First-principles data

At the rev-vdW-DF2 level, the reaction RhCl(CO)2* → Rh(CO)2* + Cl* on Si-terminated MnP-type RhSi(011) (axes b < a < c) precovered with 7.6 Cl per nm² (supercell area of 1.58 nm²) (remark: the layer rearranges into a higher form than its reference, and a lower one may exist) shows a Rh-Cl distance in the transition state (breaking bond) of 3.03 Å, a magnitude of the transition state's imaginary frequency (rigid slab) of 42 cm-1, a net Bader charge on the adsorbate in the transition state of -0.98 e and a zero-point correction to the forward barrier of -0.02 eV.